First-principles data

* TiSi2(001) (Strukturbericht C54, clean surface), surface Ti atom (bonded to H and 8 Si, and to C of the adsorbate; 0.1 Å above the adsorbate-free surface's top heavy atom) beside intact adsorbed GaMe3, coverage 0.64 per nm²: PBEsol ΔSCF on r2SCAN+rVV10 geometries (remark: its lab check passed, but had no case like this; the thin slab distorts; the surface is metastable, as it has a lower form; its calibration, in a metal, may not carry over; at best metastable, as a reacted form is lower) core-level Ti 2p3/2 binding energy (from the Fermi level, calibrated to one measured line) 453.98 eV
* bare TiN(100), surface Ti atom (bonded to 5 N, and to C of the adsorbate; level with the adsorbate-free surface's top heavy atom; one of 2 alike) beside intact adsorbed hexafluorobutadiene, coverage 0.86 per nm²: RPBE ΔSCF on r2SCAN+rVV10 geometries (remark: its lab check passed, but had no case like this; partly dissociated, with a bond stretched by over 18%; its calibration, in a metal, may not carry over; at best metastable, as a reacted form is lower) core-level Ti 2p3/2 binding energy (from the Fermi level, calibrated to one measured line) 454.88 eV
* chlorinated rutile TiO2(110), with 2.6 terminal Cl and 2.6 bridging Cl per nm², surface Ti atom (bonded to 5 O and Cl; 2.5 Å below the surface's top heavy atom; one of 7 alike): PBEsol ΔSCF on r2SCAN+rVV10 geometries (remark: its lab check passed, but had no case like this; its calibration, in a metal, may not carry over; less sure for a transition metal in a compound) core-level Ti 2p3/2 binding energy (from the vacuum level, calibrated to one measured line) 463.65 eV